Calculated properties

| crystal | space group | case | method | result |
|---|---|---|---|---|
| rhombohedral Ga2In2PAs3 | R3m | - | GGA-PBE | volume 26.4 Å³ per atom |
| monoclinic TiZrLaLiO6 | P2/m | - | PBE+U | lowest optical phonon at the zone centre (negative if imaginary) -234.3 cm⁻¹ |
| MoWTe4 | - | 2D form, uniaxial strain of +0.75% in the sheet plane, transverse to the shortest primitive vector | HSE06@PBE | electron affinity 3.23 eV |
| Sn2CGe | P3m1 | - | GGA-PBEsol | density of states within about 0.2 eV of the Fermi level 0.243 states/eV per atom; mean Fermi velocity 4.053 10⁵ m/s; shear modulus (Hill average) 31.76 GPa; Young's modulus (Hill average) 83.36 GPa; elastic constant C11 107.1 GPa; elastic constant C12 54.01 GPa |